Computed values

hybrid DFT (HSE06) gives the RbCeSe2(11-20) surface [#166] (film thickness 4.3 Å) a magnetic moment of 0.25 μB per atom. DFT (r2SCAN) gives the (100) surface of Co4PtNi8 [C2/m] (3.9 Å film) a magnetic moment of 1.15 μB per atom. DFT-PBEsol predicts that C14 Mg2Er has a magnetic moment of 0.81 μB per atom. DFT (r2SCAN) predicts that Fe8Ni [#139] has a magnetic moment of 2.48 μB per atom. r²SCAN+D3(BJ)-ATM predicts that an atomically thin sheet of Li2RuBr6 [#162] (1 layer thick) has a magnetic moment of 0.22 μB per atom. HISS gives the RbCo2Se2(101) surface [#139] (film thickness 3.7 Å) a magnetic moment of 0.92 μB per atom. DFT (r2SCAN) gives an atomically thin sheet of MnAsS4 [#12] (2 layers thick) a magnetic moment of 0.38 μB per atom. vdW-DF2 gives the UBiTe(100) surface [#129] (film thickness 4.3 Å) a magnetic moment of 0.97 μB per atom. DFT (LDA) gives the FeIrPt6(100) surface [#139] (film thickness 9.6 Å) a magnetic moment of 0.54 μB per atom. hybrid DFT (HSE06) predicts that the CoPd4Al5(101) surface [#123] (film thickness 5.8 Å) has a magnetic moment of 0.14 μB per atom. hybrid DFT (HSE06) gives TiTa2Te4 [C2/m] a magnetic moment of 0.22 μB per atom. DFT (LDA) gives the CrMn2Si(110) surface [#225] (film thickness 5.9 Å) (remark: doubtful) a magnetic moment of 0.32 μB per atom. WC gives the KMnVF6(11-20) surface [#149] (film thickness 5.5 Å) a magnetic moment of 0.78 μB per atom. DFT (LDA) predicts that a sheet of SnTaVS6 [Cm] (1 layer) has a magnetic moment of 0.17 μB per atom. DFT (r2SCAN) predicts that the ScTi2Fe3(110) surface [#123] (film thickness 12.5 Å) (remark: doubtful) has a magnetic moment of 0.39 μB per atom. DFT (r2SCAN) gives the (101) surface of PtNi5 [P4/mmm] (12.5 Å film) a magnetic moment of 0.71 μB per atom. DFT-PBEsol gives TiGaO3 [R3c] a magnetic moment of 0.20 μB per atom. DFT-PBEsol predicts that Ho2SbO2 [#139] has a magnetic moment of 1.56 μB per atom. hybrid DFT (HSE06) gives FeTi2Si2 [P4/mbm] a magnetic moment of 0.40 μB per atom. DFT (r2SCAN) gives the HoCo2Si2(100) surface [#139] (film thickness 3.8 Å) a magnetic moment of 1.25 μB per atom. hybrid DFT (HSE06) gives the MnOF2(010) surface [#14] (film thickness 4.9 Å) a magnetic moment of 1.00 μB per atom. hybrid DFT (HSE06) predicts that WV2O6 [P42/mnm] has a magnetic moment of 0.44 μB per atom. r²SCAN+rVV10 gives the A15 Fe(001) surface [#223] (film thickness 5.0 Å) a magnetic moment of 2.87 μB per atom. v2-sregTM gives TiCo2Sn [#123] a magnetic moment of 0.51 μB per atom. When TiCo2Sn (L2_1 Heusler, Fm-3m) is measured, the saturation moment per atom is 0.5 μB.